DFT results

| formula | space group | system | method | remark | result |
|---|---|---|---|---|---|
| c-In2O3 | - | Co replacing In, minimum-energy configuration at every charge state | DD-r2SCAN | the supercell may bias an open shell's anisotropy; not checked against measurements | lowest principal value of the elastic dipole (positive if it expands the crystal) (charge 0) -10.0 eV; middle principal value of the elastic dipole (positive if it expands the crystal) (charge 0) -8.6 eV; highest principal value of the elastic dipole (positive if it expands the crystal) (charge 0) -7.8 eV |
| m-HfO2 | - | vacancy on the O sublattice complexed with Sn replacing Hf, minimum-energy configuration at every charge state | DD-r2SCAN | not checked against measurements | lowest principal value of the elastic dipole (positive if it expands the crystal) (charge +2, Fermi level at the valence band top) -6.7 eV; middle principal value of the elastic dipole (positive if it expands the crystal) (charge +2, Fermi level at the valence band top) 1.1 eV; highest principal value of the elastic dipole (positive if it expands the crystal) (charge +2, Fermi level at the valence band top) 4.0 eV |
| diamond cubic Si | Fd-3m | N on Si's site next to interstitial C, in its lowest form at each charge | HSE06 hybrid DFT | - | lowest principal value of the elastic dipole (positive if it expands the crystal) (charge +1, Fermi level at the valence band top) -23.2 eV; middle principal value of the elastic dipole (positive if it expands the crystal) (charge +1, Fermi level at the valence band top) -10.5 eV; highest principal value of the elastic dipole (positive if it expands the crystal) (charge +1, Fermi level at the valence band top) -0.5 eV |
| hexagonal close-packed Ti | - | Ga-vacancy complex, most stable configuration on the diffusion path | r2SCAN meta-GGA | a rival form or path lies close; the same calculation in PBEsol missed its lab check | lowest principal value of the elastic dipole (positive if it expands the crystal) -9.0 eV; middle principal value of the elastic dipole (positive if it expands the crystal) -6.2 eV; highest principal value of the elastic dipole (positive if it expands the crystal) -5.5 eV |
| 4H-SiC | - | Pt in an interstitial position, minimum-energy configuration at every charge state | r2SCAN meta-GGA | not checked against measurements | lowest principal value of the elastic dipole (positive if it expands the crystal) (charge 0) 20.5 eV; middle principal value of the elastic dipole (positive if it expands the crystal) (charge 0) 29.6 eV; highest principal value of the elastic dipole (positive if it expands the crystal) (charge 0) 44.9 eV |
| rutile GeO2 | - | vacancy on the Ge sublattice complexed with As replacing Ge, minimum-energy configuration at every charge state | HSEsol | not checked against measurements | lowest principal value of the elastic dipole (positive if it expands the crystal) (charge -3, Fermi level at the valence band top) 2.9 eV; middle principal value of the elastic dipole (positive if it expands the crystal) (charge -3, Fermi level at the valence band top) 8.4 eV; highest principal value of the elastic dipole (positive if it expands the crystal) (charge -3, Fermi level at the valence band top) 12.6 eV |
| orthorhombic NiSi | Pnma | Sn replacing Ni | RPBE | not checked against measurements | lowest principal value of the elastic dipole (positive if it expands the crystal) 13.6 eV; middle principal value of the elastic dipole (positive if it expands the crystal) 18.7 eV; highest principal value of the elastic dipole (positive if it expands the crystal) 21.0 eV |
| HfZrO4 (hafnium zirconium oxide) | Pc | F replacing O complexed with C replacing O, alloy with ordered site occupancies, energetically preferred defect structure taken separately for each charge | HSE06 hybrid DFT | not checked against measurements | lowest principal value of the elastic dipole (positive if it expands the crystal) (charge -1, Fermi level at the valence band top) 2.5 eV; middle principal value of the elastic dipole (positive if it expands the crystal) (charge -1, Fermi level at the valence band top) 12.1 eV; highest principal value of the elastic dipole (positive if it expands the crystal) (charge -1, Fermi level at the valence band top) 14.5 eV |
| θ-Al2O3 | C2/m | vacancy on the Al sublattice, minimum-energy configuration at every charge state | DD-r2SCAN | a doubtful state; not checked against measurements | lowest principal value of the elastic dipole (positive if it expands the crystal) (charge -3, Fermi level at the valence band top) -19.3 eV; middle principal value of the elastic dipole (positive if it expands the crystal) (charge -3, Fermi level at the valence band top) 2.0 eV; highest principal value of the elastic dipole (positive if it expands the crystal) (charge -3, Fermi level at the valence band top) 13.5 eV |
| InGaZnO4 (indium gallium zinc oxide) | P2/m | Ca in an interstitial position, no cation disorder, lowest-energy geometry found on the diffusion pathway | HSE06 hybrid DFT | a rival form or path lies close; not checked against measurements | lowest principal value of the elastic dipole (positive if it expands the crystal) (charge +2, Fermi level at the valence band top) 14.9 eV; middle principal value of the elastic dipole (positive if it expands the crystal) (charge +2, Fermi level at the valence band top) 26.3 eV; highest principal value of the elastic dipole (positive if it expands the crystal) (charge +2, Fermi level at the valence band top) 41.6 eV |
| C11b MoSi2 | - | Au replacing Mo | r2SCAN meta-GGA | not checked against measurements | lowest principal value of the elastic dipole (positive if it expands the crystal) 3.4 eV; middle principal value of the elastic dipole (positive if it expands the crystal) 10.7 eV; highest principal value of the elastic dipole (positive if it expands the crystal) 10.7 eV |
| β-Ga2O3 | C2/m | Na on Ga's site, in its lowest form at each charge | r2SCAN meta-GGA | not checked against measurements | lowest principal value of the elastic dipole (positive if it expands the crystal) (charge -2, Fermi level at the valence band top) 9.8 eV; middle principal value of the elastic dipole (positive if it expands the crystal) (charge -2, Fermi level at the valence band top) 10.3 eV; highest principal value of the elastic dipole (positive if it expands the crystal) (charge -2, Fermi level at the valence band top) 12.0 eV |
| cubic Y2O3 | Ia-3 | F on O's site, in its lowest form at each charge | HSE06 hybrid DFT | not checked against measurements | lowest principal value of the elastic dipole (positive if it expands the crystal) (charge +1, Fermi level at the valence band top) 0.2 eV; middle principal value of the elastic dipole (positive if it expands the crystal) (charge +1, Fermi level at the valence band top) 1.4 eV; highest principal value of the elastic dipole (positive if it expands the crystal) (charge +1, Fermi level at the valence band top) 1.5 eV |
| hcp Co | - | substitutional P dopant | RPBE | this method missed its lab check | lowest principal value of the elastic dipole (positive if it expands the crystal) -1.7 eV; middle principal value of the elastic dipole (positive if it expands the crystal) -1.1 eV; highest principal value of the elastic dipole (positive if it expands the crystal) -1.1 eV |
| rock-salt MgO | - | H in an interstitial position complexed with Al replacing Mg, minimum-energy configuration at every charge state | r2SCAN meta-GGA | not checked against measurements | lowest principal value of the elastic dipole (positive if it expands the crystal) (charge 0) 4.0 eV; middle principal value of the elastic dipole (positive if it expands the crystal) (charge 0) 5.6 eV; highest principal value of the elastic dipole (positive if it expands the crystal) (charge 0) 11.5 eV |
| α-quartz SiO2 | - | Cu in an interstitial position complexed with C replacing Si, minimum-energy configuration at every charge state | HSEsol | not checked against measurements | lowest principal value of the elastic dipole (positive if it expands the crystal) (charge +1, Fermi level at the valence band top) -9.1 eV; middle principal value of the elastic dipole (positive if it expands the crystal) (charge +1, Fermi level at the valence band top) -6.1 eV; highest principal value of the elastic dipole (positive if it expands the crystal) (charge +1, Fermi level at the valence band top) -1.7 eV |